Calculated properties

| Compound | Space group | Theory | Remark | Result | experimental value |
|---|---|---|---|---|---|
| Bi2SiS5 | P21/c | r2SCAN+rVV10 | - | cell volume per atom 26.4 Å³/atom | - |
| Tl4O2(CO2) | P-3m1 | DFT (r2SCAN) | - | magnetic moment per atom 0.00 μB per atom | - |
| Bi2ZnTiO6 | P1 | r2SCAN+D4 | - | bulk modulus 46 GPa | - |
| Cu3VS3 | P2 | r2SCAN+rVV10 | - | formation energy per atom -0.59 eV per atom | - |
| Mg2ScTi3S8 | R-3m | DFT (r2SCAN) | - | modulus of rigidity (G) 29 GPa; elastic modulus 78 GPa | - |
| SnMo2O7 | C2/c | r2SCAN+rVV10 | - | cell volume per atom 11.7 Å³/atom | - |
| CuMgAuO2 | Pmm2 | DFT (r2SCAN) | - | cell volume per atom 11.6 Å³/atom | - |
| HfWO4 | P21/c | DFT (r2SCAN) | - | mass per unit volume 10.11 g/cm3; E_hull (compound itself excluded from the hull) 37 meV/atom; crystal binding energy relative to isolated atoms 7.20 eV per atom; density of states at the Fermi energy 0.09 per eV per atom | - |
| Au2SbSe3 | P-1 | r2SCAN+rVV10 | - | mass per unit volume 7.36 g/cm3; E_hull (compound itself excluded from the hull) 141 meV/atom; crystal binding energy relative to isolated atoms 3.11 eV per atom; density of states at the Fermi energy 0.21 per eV per atom | - |
| Ni2P | P-62m | the RPA on two polymorphs (on r2SCAN's orbitals) | - | ΔE_RPA (this structure minus the other) -39 meV/atom | - |
| FeIn2Ga2O6N | P63mc | r2SCAN+U | - | modulus of rigidity (G) 75 GPa; elastic modulus 200 GPa | - |
| Gd2Zn2O5 | Pca21 | DFT (r2SCAN) | - | formation energy per atom -2.71 eV per atom | - |
| Ba4ScCrRu2O12 | P4/mmm | DFT (r2SCAN) | - | energy gain ΔE of the lowest spin order identified, collinear or noncollinear, vs. the candidate's own order 0.0 meV per magnetic atom; energy gain of noncollinear order at fixed geometry 0.0 meV per magnetic atom; energy gain of noncollinear order over the lowest collinear state 0.0 meV per magnetic atom; noncoplanar energy gain ΔE vs. the lowest collinear or coplanar spin arrangement 0.0 meV per magnetic atom; E_FM − E_min (minimum over collinear and non-collinear orders) 174 meV per magnetic atom; net magnetization after relaxing the spin orientations 0.13 T | - |
| Mn11W3N14 | C2 | DFT (r2SCAN) | - | modulus of rigidity (G) 48 GPa; elastic modulus 129 GPa | - |
| NiCoIr2O6 | Pmn21 | r2SCAN+U | - | mass per unit volume 9.26 g/cm3; E_hull (compound itself excluded from the hull) 74 meV/atom; density of states at the Fermi energy 0.28 per eV per atom | - |
| CuAl2O4 | I41/amd | r2SCAN+U | - | mass per unit volume 4.61 g/cm3; E_hull (compound itself excluded from the hull) 42 meV/atom | CuAl2O4 (spinel, Fd-3m): density 4.55 g/cm³ (X-ray density) |
| Ru3B | R-3c | DFT (r2SCAN) | - | formation energy per atom 0.15 eV per atom | - |
| Zr2AlSb2 | Immm | r2SCAN+rVV10 | - | formation energy per atom -0.57 eV per atom | - |
| Ru3P4 | Pm | r2SCAN+rVV10 | - | formation energy per atom -0.61 eV per atom | - |
| Zn4O2NF | I-4 | DFT (r2SCAN) | - | magnetic moment per atom 0.00 μB per atom | - |
| BaHg2(AsO4)2 | C2/m | DFT (r2SCAN) | - | calculated bandgap 2.08 eV | - |
| AcCo2Si2 | I4/mmm | DFT (r2SCAN) | the magnetic order is undecided | largest atomic magnetic moment 0.72 μB; μ_0M_s 0.00 T; magnitude of the spin polarization at the Fermi level 0.00 %; energy by which FM order is favored over the best competing order -2.8 meV per magnetic atom | - |
| V3W5Cu2 | P4/nmm | PET-OMat, harmonic, on a structure that the potential relaxed and DFT didn't | - | lowest zone-center optical phonon frequency (MLIP, imaginary shown as negative) 6 cm⁻¹; highest Γ-point phonon frequency without LO-TO splitting (machine-learning potential) 303 cm⁻¹; lowest phonon frequency at cell-doubling wavevectors from a machine-learning potential (negative if imaginary) -61 cm⁻¹; wavenumber of the largest imaginary mode from a machine-learned force field (written as negative, 0 if absent) -61 cm⁻¹; maximum phonon frequency (machine-learning potential) 306 cm⁻¹ | - |
| Ag2RuF6 | P42/mnm | DFT (r2SCAN) | the magnetic order is undecided | largest atomic magnetic moment 1.16 μB; μ_0M_s 0.17 T; energy by which FM order is favored over the best competing order 0.0 meV per magnetic atom | - |